DFT results

Crystal; Space group; System; Functional; Remark; Electron affinity [eV]
As5Ga6P(0 1 0) slab; Cm, #8; thickness t = 11.9 Å; PBEsol; -; 4.1
Ag2Ga2SSe3(1 0 0) slab; C2, #5; thickness t = 10.9 Å; rev-vdW-DF2; -; 4.8
Bi2F8Ni; -; neutral Bi vacancy defect in a sheet, 33 atoms per supercell; PBEsol; doubtful; 7.6
O2Te(0 1 0) slab; Fdd2, #43; thickness t = 10.6 Å; r²SCAN+rVV10; -; 2.6
BiF3; Pnma; (100) surface, 9.8 Å film; r2SCAN; -; 2.7
RbBaHgBi; F-43m; (110) surface, 11.9 Å film; SCAN; -; 2.0
PSi; -; Al at the Si position in a sheet, 1 of 32 replaced; HSE06; doubtful; 5.7
Mg2BrI3; Pm; sheet, 3 layers; TASK; -; 1.1
Co2NiRb2S4(1 1 0) slab; Fmmm, #69; thickness t = 4.9 Å; vdW-DF2; -; 3.1
CaRbSb; -; film with its surfaces parallel to the (100) planes, thickness ~11 Å, Ba replacing the outermost Ca atoms; vdW-DF3-opt2; -; 2.2
Ga2GeTe(1 1 0) slab; I-42d, #122; thickness t = 4.2 Å; r²SCAN+rVV10; -; 3.9
Pb3S2I2; -; (110) film, about 12 Å thick (on the ordered crystal's own axes); SCAN+rVV10; -; 3.7
AuCsSe3(0 0 1) slab; C2/c, #15; thickness t = 10.6 Å; BLYP; -; 2.8
Be2MgTe3(0 1 0) slab; Cc, #9; thickness t = 6.3 Å; r²SCAN+D3(BJ); -; 3.4
SrGeN2; I-42d; (110) surface, 4.0 Å film; TASK; -; 0.9
MgS2Zn(0 0 1) slab; Pnma, #62; thickness t = 6.9 Å; r2SCAN; -; 3.0
CdNaPS4(1 0 0) slab; I-4, #82; thickness t = 12.8 Å; r2SCAN; -; 3.3
InS3Sc; Cmc2_1, #36; 2D sheet, 2-layer slab; TM; -; 4.4
CdSe2Te2Zn3(11-20) slab; R3m, #160; thickness t = 4.2 Å; HISS; -; 3.0
AgBiOSe(1 0 1) slab; P4/nmm, #129; thickness t = 11.0 Å; r2SCAN; -; 4.5
Ca2MgSe3(1 0 0) slab; Immm, #71; thickness t = 4.0 Å; HSE06; -; 2.3
Cd2CuO8P2(0 0 1) slab; P-1, #2; thickness t = 6.5 Å; HSE06; -; 4.1
Cd2Hg2S5Zn(0 1 0) slab; Cm, #8; thickness t = 4.1 Å; HSE06; -; 3.7
SrHOI; Pnma; (010) surface, 6.3 Å film; HSE12+SOC; -; 1.6